First-principles data

Compound; Symmetry; System; Functional; Remark; Result
triclinic Sn₆Sb₂TeSe₃; P1̄; Cl(Se) center (site 2 of 2), 1/9 substitution; r2SCAN+rVV10+SOC; doubtful: it includes the strain energy of another functional's geometry; substitution energy E_sub -0.7 eV
orthorhombic V₃Ru; Cmcm; -; r2SCAN+SOC; -; density of electronic states g(E) within roughly 0.4 eV on either side of the Fermi level 0.656 states/eV per atom
tetragonal PtAgCu₂(110) slab; P4/mmm; film thickness 5.9 Å; EV93; -; electron work function 4.2 eV
cubic Pt₃RhAl₄; Im3̄m; -; SOGGA; -; "density of electronic states g(E) within roughly 0.4 eV on either side of the Fermi level 0.454 states/eV per atom; highest phonon frequency at q = 0 for the cell used in the calculation 308.1 cm-1"